DFT results

[transition-state theory on r2SCAN+rVV10] bare Cu(111) slab, trihydrido(trimethylamine)aluminium adsorbed on a full inhibitor layer of aniline (bound by aniline → C6H6N* + ½ H2; 5.4 per nm²), 1.48 nm² supercell, gas pressure 10 Pa (remark: not checked against measurements; with estimated vibrations): log10(equilibrium coverage) of the molecularly adsorbed species at 250 °C, as a fraction of sites and with reactions neglected = -10.2
[optB88-vdW//r2SCAN+rVV10] bare Ru(0001) slab, reaction HfCp2Me2 → Hf(C5H5)Me2* + C5H5* (HfCp2Me2 = bis(cyclopentadienyl)dimethylhafnium) at a full inhibitor layer of bis(dimethylamino)dimethylsilane (bound by SiMe2(NMe2)2 → SiC6H17N2* + ½ H2; 1.9 per nm²), less one molecule per cell,, A = 1.57 nm² per cell (remark: not checked against measurements; a product has no bond to the surface, and might desorb): reaction energy with the products still adsorbed, referenced to the separated reactants = -0.23 eV
[transition-state theory on HSE06-D3(BJ)//r2SCAN+rVV10] aminated (001) facet of monoclinic HfO2 with bridge sites occupied by NH2 at 3.8 groups/nm² and OH at 3.8 groups/nm², MoCl5 adsorbed, A = 1.06 nm² per cell (remark: not checked against measurements; the adsorbed molecule has a nearly broken bond; the slab has a lower form): kB T² d ln k_des/dT for molecular desorption at 250 °C = 2.07 eV, common logarithm of k_des in s⁻¹ for the molecularly adsorbed species leaving intact at 150 °C = -6.1, common logarithm of k_des in s⁻¹ for the molecularly adsorbed species leaving intact at 250 °C = -1.3, common logarithm of k_des in s⁻¹ for the molecularly adsorbed species leaving intact at 350 °C = 1.9, common logarithm of k_des in s⁻¹ for the molecularly adsorbed species leaving intact at 450 °C = 4.1
[transition-state theory on optB88-vdW//r2SCAN+rVV10] bare Mo(110) slab, (2,4-dimethylpentadienyl)(ethylcyclopentadienyl)ruthenium adsorbed, 1.12 nm² supercell, gas pressure 10 Pa (remark: not checked against measurements; crowded by its periodic images; the adsorbed molecule has a nearly broken bond): log10(equilibrium coverage) of the molecularly adsorbed species at 250 °C, as a fraction of sites and with reactions neglected = 0.0
[transition-state theory on rev-vdW-DF2//r2SCAN+rVV10] clean (100) surface of TiN, reaction [C5H4N]* + Mo(cht)(CO)3 → [C5H4N]Mo(cht)(CO)2* + CO (Mo(cht)(CO)3 = tricarbonyl(cycloheptatriene)molybdenum) at a full inhibitor layer of pyridine (bound by pyridine → C5H4N* + ½ H2; 4.5 per nm²), 1.78 nm² supercell, gas pressure 10 Pa (remark: not checked against measurements; from a constrained structure, not a true saddle; its electronic state is in doubt; with estimated vibrations): log10 of the forward rate constant from the adsorbed state (s⁻¹) at 250 °C = -44.6
[transition-state theory on optB88-vdW//r2SCAN+rVV10] bare W(110) slab, WOCl4 adsorbed on a full inhibitor layer of butanethiol (bound by BuSH → C4H9S* + ½ H2; 6.1 per nm²), less one molecule per cell,, A = 1.48 nm² per cell (remark: not checked against measurements; it binds more strongly between the inhibitors; the adsorbed precursor is ionized, so this holds only at about one per cell; the reference layer relaxed to a lower form; with estimated vibrations): kB T² d ln k_des/dT for molecular desorption at 400 °C = 1.60 eV, common logarithm of k_des in s⁻¹ for the molecularly adsorbed species leaving intact at 250 °C = 1.2, common logarithm of k_des in s⁻¹ for the molecularly adsorbed species leaving intact at 400 °C = 4.7, common logarithm of k_des in s⁻¹ for the molecularly adsorbed species leaving intact at 550 °C = 6.9
[rev-vdW-DF2//r2SCAN+rVV10] hydroxylated m-ZrO2(-111) slab carrying 4.5 bridging OH per nm², MoCl5 adsorbed on a full inhibitor layer of trimethoxy(propyl)silane (bound by Si(nPr)(OMe)3 + H* → SiC5H13O2* + CH4O; 2.3 per nm²), less one molecule per cell,, A = 1.33 nm² per cell (remark: not checked against measurements): molecular adsorption energy, E(surface + molecule) − E(surface) − E(molecule) = -1.27 eV
[ωB97M-V//r2SCAN+rVV10] amorphous Al2O3 with 7.2 OH per square nanometre, following O-H* + MoOF4 → O-MoOF3* + HF, reaction MoOF3* + H2 → MoHOF2* + HF, A = 1.11 nm² per cell (remark: not checked against measurements; a lower path may exist; one patch of a glass that a learned potential made; the slab has a lower form): ETS − EIS, with the adsorbed state as initial state (IS) = 1.46 eV, transition-state energy relative to the separated reactants = 1.34 eV
[r2SCAN+rVV10] Cu2O(100) with 5.6 bridging OH per nm² (a model of copper's native oxide), carrying the product of O-H* + WF6 → O-WF5* + HF, reaction WF5* + H2 → WHF4* + HF, 1.43 nm² cell: atoms-in-molecules (AIM) charge of the reacting W atom at the transition state = 3.15 e, atoms-in-molecules (AIM) charge of the reacting F atom at the transition state = -0.69 e
[optB88-vdW//r2SCAN+rVV10] amorphous Si3N4 with 4.3 NH2 and 4.3 NH per 100 Å² of surface, bis(1-dimethylamino-2-propoxo)nickel adsorbed, A = 2.33 nm² per cell (remark: not checked against measurements; a lower, reacted state exists; one patch of a glass that a learned potential made; the slab has a lower form): molecular adsorption energy, E(surface + molecule) − E(surface) − E(molecule) = -1.39 eV
[transition-state theory on rev-vdW-DF2//r2SCAN+rVV10] bare Pt(111) slab, tricarbonyl(trimethylenemethane)ruthenium adsorbed on a full inhibitor layer of pyridine (bound by pyridine → C5H4N* + ½ H2; 4.2 per nm²), 1.67 nm² supercell, gas pressure 10 Pa (remark: not checked against measurements; with estimated vibrations): log10(equilibrium coverage) of the molecularly adsorbed species at 250 °C, as a fraction of sites and with reactions neglected = -10.3
[transition-state theory on ωB97M-V//r2SCAN+rVV10] non-crystalline SiO2 with 4.1 surface OH groups per square nanometer, reaction O-[C3H9Si]* + AlHMe2 → O-AlHMe* + [C3H9Si]Me (AlHMe2 = hydridodimethylaluminium) at a full inhibitor layer of (dimethylamino)trimethylsilane (bound by SiMe3(NMe2) + H* → SiC3H9* + C2H7N; 2.8 per nm²), less one molecule per cell,, 1.45 nm² supercell, gas pressure 10 Pa (remark: not checked against measurements; one patch of a glass that a learned potential made; the slab has a lower form; with estimated vibrations): log10 of the forward rate constant from the adsorbed state (s⁻¹) at 250 °C = -2.9
[r2SCAN+rVV10] amorphous WO3 with 4.1 OH per nm² (a model of tungsten's native oxide), reaction O-H* + HfCl4 → O-HfCl3* + HCl at a full inhibitor layer of trimethoxy(propyl)silane (bound by Si(nPr)(OMe)3 + H* → SiC5H13O2* + CH4O; 2.0 per nm²), 1.46 nm² cell (remark: not checked against measurements; one patch of a glass that a learned potential made): reaction energy with the products still adsorbed, referenced to the separated reactants = -0.60 eV, overall energy change of reaction from isolated reactants to isolated products = -0.32 eV
[r2SCAN+rVV10] bare cubic TaN(100), distorted, reaction Ta(NMe2)5 → Ta(NMe2)4* + NMe2* (Ta(NMe2)5 = pentakis(dimethylamido)tantalum) at a full inhibitor layer of bis(dimethylamino)dimethylsilane (bound by SiMe2(NMe2)2 → SiC4H12N* + C2H6N*; 1.3 per nm²), 1.54 nm² cell (remark: not checked against measurements; from a constrained structure, not a true saddle; its electronic state is in doubt; the ideal slab's distortion is peculiar to this cell): transition-state energy relative to the separated reactants = 0.50 eV, ETS − EIS, with the adsorbed state as initial state (IS) = 1.40 eV, transition-state energy difference between the inhibited and uninhibited surfaces (inhibited − uninhibited, each at its best site) = 3.23 eV
[HSE06-D3(BJ)//r2SCAN+rVV10] dimerized (100) face of Si0.5Ge0.5 (2×1 reconstruction, every dimer atom singly Cl-terminated), reaction SiCl4 → SiCl3* + Cl* (opening one of the surface's Si-Ge bonds), A = 1.22 nm² per cell (remark: r2SCAN+rVV10 missed its lab check on barriers; one random arrangement of the alloy): ETS − EIS, with the adsorbed state as initial state (IS) = 3.11 eV, transition-state energy relative to the separated reactants = 2.76 eV
[transition-state theory on HSE06-D3(BJ)//r2SCAN+rVV10] a-MoO3 with 4.1 OH/nm² (Mo native oxide model), reaction O-[C6H11]* + Ru(EtCp)2 → O-Ru(EtCp)* + [C6H11]EtCp (Ru(EtCp)2 = bis(ethylcyclopentadienyl)ruthenium) at a full inhibitor layer of 3-hexyne (bound by hexyne + H* → C6H11*; 2.7 per nm²), less one molecule per cell,, 1.46 nm² supercell, gas pressure 10 Pa (remark: not checked against measurements; one patch of a glass that a learned potential made; with estimated vibrations): log10 of the forward rate constant from the adsorbed state (s⁻¹) at 250 °C = -28.5